First-principles data

compound	system	functional	r_min(Mo–Ga), charge state q = +2 [Å]	r_min(Mo–Ga), charge state q = +1 [Å]	r_min(Mo–Ga), charge state q = 0 [Å]
zinc-blende gallium antimonide	point defect Moᵢ	DD-RSH-CAM	2.73	2.61	2.61